Calculated properties

Q: What does r2SCAN+rVV10 give for rhodium monoarsenide (RhAs) (space group P21/c, No. 14) (spin-restricted)?
A: The density is 9.22 g/cm³, the cohesive energy is 4.95 eV/atom and the states at Fermi level is 0.254 per eV per atom.
Experiment gives RhAs (cherepanovite, Pnma) a density of 9.72 g/cm³ (natural mineral with minor Ru, Pt, Ni, calculated from X-ray cell).

Task: estimate the r2SCAN+rVV10 result for Zn3O2S (space group Cc, No. 9).
Answer: density 5.21 g/cm³, energy above competing phases 66 meV/atom and cohesive energy 3.67 eV/atom

Task: estimate the r2SCAN result for La2SiO4 (space group Pm, No. 6).
Answer: theoretical least direct gap 1.32 eV

Q: What does r2SCAN give for Mo2Al3 (space group P-3m1, No. 164) (spin-restricted)?
A: The formation energy is -0.02 eV per atom.